Computed values

Task: estimate the PET-OMAD-S (machine-learned potential) result for the (11-20) facet of kotulskite (PdTe) (P63/mmc) (film thickness 12.5 Å).
Answer: specific surface energy 0.6 J/m^2

Q: What does vdW-DF-C09 give for the (10-10) facet of Mg5Y (R32) (film thickness 8.0 Å) (remark: doubtful: it includes the strain energy of another functional's geometry)?
A: The specific surface energy is 1.0 J/m^2.

Task: estimate the DFT (PBEsol) result for the (010) facet of CuNi3 (C2/m) (film thickness 3.7 Å).
Answer: specific surface energy 2.5 J/m^2

Task: estimate the HSE12s result for the (100) surface of TaW4Mo4 (I4/mmm) (4.7 Å film) (remark: doubtful: it includes the strain energy of another functional's geometry).
Answer: specific surface energy 4.4 J/m^2

Q: What does r2SCAN+D3(BJ)-ATM give for the (11-20) facet of GaIn3P2Sb2 (R3m) (film thickness 10.8 Å)?
A: The specific surface energy is 0.6 J/m^2.

Task: estimate the PET-OMat-S (machine-learned potential) result for the (11-20) facet of Ca2Mg6Y (P6/mmm) (film thickness 13.6 Å).
Answer: specific surface energy 0.7 J/m^2

Q: What does hybrid DFT (HSE06) give for the (100) facet of AsAuO4 (I-4) (film thickness 6.0 Å)?
A: The specific surface energy is 0.4 J/m^2.

Q: What does DFT (PBEsol) give for the (110) facet of CuO4Y2 (Cmce) (film thickness 4.9 Å)?
A: The specific surface energy is 1.7 J/m^2.